DFT results

Crystal & Case & Theory & Remark & Result \\
\hline
clean GaN(101̄0) & recoil ejection of Ga from the surface, outward normal impulse on the gallium atom, bound to the surface via 3 nitrogen neighbors and recessed 0.26 Å from the highest atom, 0.99 nm² simulation cell at 0 K & r²SCAN molecular dynamics & not checked against measurements; from the kinematics of one elastic head-on hit from behind, so not a sputtering threshold & lowest helium ion kinetic energy that can impart the threshold recoil 49.5 eV; lowest neon ion kinetic energy that can impart the threshold recoil 14.6 eV; lowest argon ion kinetic energy that can impart the threshold recoil 11.0 eV; lowest krypton ion kinetic energy that can impart the threshold recoil 10.2 eV; lowest xenon ion kinetic energy that can impart the threshold recoil 11.2 eV; lowest primary electron energy able to impart the threshold recoil 258 keV \\
a-InGaZnO₄ containing one V_O (cooling rate = 3 K/ps) & 4-site average, local environment of the O site: 2 In, 1 Ga, 1 Zn & hybrid DFT (HSE06) & a learned potential made the glass; not checked against measurements & minimum one-hop energy barrier for vacancy migration, charge +2 0.62 eV \\